{"formula": "an S vacancy with added 2 H near the interface of amorphous HfO2 on monolayer MoS2", "case": "1.5 Å into the monolayer MoS2 from interface 1", "xc": "TASK", "remark": "one site in one model; the passivant doesn't stay bonded at the defect; a broken-symmetry spin state; its depth differs with its charge; the same calculation in HSE06 missed its lab check", "transition level above valence band of monolayer MoS2 (+1/0) [eV]": 1.69}
{"formula": "an O vacancy near the interface of amorphous Al2O3 on monolayer MoS2", "case": "2.8 Å into the amorphous Al2O3 from interface 2, at a site bonded to 3 Al", "xc": "HISS", "remark": "one site in one model; one charge is only metastable; a nearby site is lower; a lower state of another sort isn't counted; includes a wider rearrangement of the stack; a lower structure may be missing; the same calculation in HSE06 missed its lab check", "transition level above valence band of monolayer MoS2 (+2/+1) [eV]": 2.55}